DFT results

compound  space group  case  functional  result
Au1 Ba1 Pt1 Zn2  I4mm  197Au Mössbauer spectrum  r2SCAN  quadrupole splitting (Au) -2.01 mm/s; field gradient Vzz (Au) -18.9 ×10²¹ V/m²; field gradient's asymmetry (Au) 0.00
In1 Mg2 Pd2  Immm  -  r2SCAN  daylight through a 10 nm film 41 %
N6 Si2 Sr5  C2/c  holes  r2SCAN + SOC  highest power factor over relaxation time (600 K) 14 ×10¹⁰ W/(m K² s); highest power factor over relaxation time (900 K) 18 ×10¹⁰ W/(m K² s)
Ga1 Ti12 Zn3  P4/mmm  -  r2SCAN + SOC  magnetic anisotropy constant 0.0002 MJ/m³; magnetic anisotropy energy 0.00 meV per magnetic atom